Simulation summary

HfCl<sub>4</sub> on the bare Si(111) (2×2) adatom–rest-atom surface, coverage 0.65 per nm², reacted: split into HfCl3 (on Si) and Cl (on Si), 1 Hf-Cl bond opened; rev-vdW-DF2//r2SCAN+rVV10 (remark: the same calculation in r2SCAN+rVV10 missed its lab check; other products may be lower); reactive adsorption energy relative to the gas-phase molecule (negative = exothermic): -1.37 eV
β-Si<sub>3</sub>N<sub>4</sub>(0001) slab carrying 6.0 OH and 6.0 NH surface groups per nm², bis(cyclopentadienyl)ruthenium adsorbed, simulation cell cross-section 1.50 nm²; r2SCAN+rVV10 (remark: the slab has a lower form); Δμ per cell on adsorption (positive for positive end outward): 0.79 e Å; ZPVE contribution to the adsorption energy: 0.04 eV; harmonic adsorption entropy at 250 °C and 1 bar: -168 J/(mol K)
the aqueous cleavage of the Si-O bond of SiF3-OAs(OH)2 (a cluster model of arsenic-doped oxide) by OH⁻, 3 further explicit waters, etchant at 1 mol/L, associative path; ωB97M-V/SMD//B3LYP-D4 (remark: this method missed its lab check); in vacuo electronic energy contribution to the free energy of activation at 25 °C: 143.3 kJ mol⁻¹; implicit-solvent correction to the activation free energy at 25 °C: -77.0 kJ mol⁻¹; zero-point energy contribution to the Gibbs free energy of activation at 25 °C: -9.9 kJ mol⁻¹; ΔH<sub>therm</sub> contribution to ΔG‡(25 °C): -7.5 kJ mol⁻¹; -TΔS term in the Gibbs free energy barrier at 25 °C: 16.4 kJ mol⁻¹
Si0.5Ge0.5(100), with OH on each dimer's Si and H on its Ge, on alternate sides of the row, reaction BuSH → SBu* + H* (by S-H scission, opening one of the surface's Si-Ge bonds; BuSH = butanethiol), 1.22 nm² supercell, gas pressure 10 Pa; transition-state theory on HSE06-D3(BJ)//r2SCAN+rVV10 (remark: r2SCAN+rVV10 missed its lab check on sticking probabilities; one random arrangement of the alloy; the product can fall back, so it assumes a further step that takes 1 s); log10(r<sub>net</sub> / s⁻¹) per site at 150 °C, competing reactions neglected: -8.0; log10(r<sub>net</sub> / s⁻¹) per site at 250 °C, competing reactions neglected: -6.8; log10(r<sub>net</sub> / s⁻¹) per site at 350 °C, competing reactions neglected: -7.2; log10(r<sub>net</sub> / s⁻¹) per site at 450 °C, competing reactions neglected: -8.1
Ti at the coincidence-site-lattice interface Ru(0001)/β-Si<sub>3</sub>N<sub>4</sub>(0001), 1.58 nm² of interface per solute atom, surface cell ratio 25:3, relative rotation 30°, residual Si<sub>3</sub>N<sub>4</sub> strain 2.6% / 2.6%; DFT (PBEsol) (remark: the same calculation in r2SCAN missed its lab check; an idealized interface, with no sites tried inside the Si3N4); Δ(2γ_int) per solute atom in the Rice-Wang model, solute on the Ru fracture surface (negative = embrittling): 0.64 eV
gas-phase dissociative ionization e⁻ + GeH2(PMe3) → GeH2 + PMe3⁺ + 2 e⁻; PBE0-D3(BJ)//ωB97X-D3(BJ) (remark: not checked against measurements); thermochemical threshold E<sub>th</sub>(0 K): 9.20 eV
Ta adatom on W(110), unreacted with the surface; RPBE (remark: the same calculation in r2SCAN+rVV10 missed its lab check); adatom binding energy E<sub>b</sub>, free-atom reference (positive = bound): 6.69 eV
tetragonal (P4mm) BaTiO<sub>3</sub>(001) sandwiched between short-circuited Pt(001) electrodes, 17 cation planes thick, ending in BaO, at -3% biaxial strain, fcc Pt strained to fit the film, single domain, planes counted from the interface that the polarization points away from; r2SCAN+rVV10 (remark: not checked against measurements; an interface reacted); out-of-plane polar cation–anion displacement in cation layer 7: 0.26 Å; out-of-plane polar cation–anion displacement in cation layer 8: 0.25 Å; out-of-plane polar cation–anion displacement in cation layer 9: 0.26 Å; out-of-plane polar cation–anion displacement in cation layer 10: 0.25 Å; out-of-plane polar cation–anion displacement in cation layer 11: 0.27 Å; out-of-plane polar cation–anion displacement in cation layer 12: 0.25 Å
aqueous cleavage of the Si-As bond of Si(OH)3-AsH2 (a cluster model of arsenic-doped silicon) by water, +3 explicit H2O, pure H2O, associative; ωB97M-V/SMD//B3LYP-D4 (remark: this method missed its lab check); electronic energy of the entrance-channel complex relative to the separated-reactant asymptote: -40.4 kJ mol⁻¹; electronic energy of the first transition state (Si-O bond formation) relative to the separated reactants: 1.9 kJ mol⁻¹; ΔE<sub>elec</sub> of the first intermediate (adduct) vs. separated reactants: -0.1 kJ mol⁻¹; E<sub>el</sub>(TS2, Si–As cleavage) − E<sub>el</sub>(separated reactants): 37.7 kJ mol⁻¹; electronic energy of the post-cleavage intermediate Int2 (new ligand on the central atom) relative to the separated-reactant asymptote: 28.4 kJ mol⁻¹; E(TS3) − E(separated reactants) for the step with 2 H transfers: 30.5 kJ mol⁻¹
amorphous indium gallium zinc oxide with an atomic ratio of In:Ga:Zn = 1:1:2, In atom (neighbours O at 2.04, 2.12, 2.13, 2.30, 2.36 and 2.38 Å; nearest metal Zn at 2.99 Å; 3.72 Å from the defect) at an O vacancy (charge +1; the missing O was bonded to 1 In and 3 Zn; nearest metals Zn at 1.9 Å, In at 1.9 Å, Zn at 2.3 Å, Zn at 2.5 Å and Zn at 3.5 Å); LAK on r2SCAN geometries (remark: not checked against measurements; a learned potential made the glass; the isotropic part lacks core polarization; this form is never the stable one in HSE06); Fermi contact term for ¹¹⁵In: 11.6 MHz; principal value of A(¹¹⁵In) with the smallest magnitude: 10.1 MHz; ¹¹⁵In hyperfine interaction along the principal axis of second-strongest coupling: 10.7 MHz; ¹¹⁵In HFCC (largest-magnitude principal component): 14.0 MHz
methylated amorphous SiO2 (a model of SiOCH), with 2.8 Si-CH3 and 1.4 OH per nm², reaction O-H* + PCl3 → O-PCl2* + HCl, 1.45 nm² cell; HSE06-D3(BJ)//r2SCAN+rVV10 (remark: r2SCAN+rVV10 missed its lab check on barriers; one patch of a glass that a learned potential made; the slab may have a lower form); activation barrier from the adsorbed state: 1.57 eV; E<sub>TS</sub> relative to the separated reactants: 0.91 eV
gaseous WS⁻, quartet, anion of: tungsten monosulfide; ωB97X-D3(BJ) (remark: a ground state's spin is unsure); E<sub>ZPE</sub>: 0.031 eV; ω<sub>e</sub>: 504 cm-1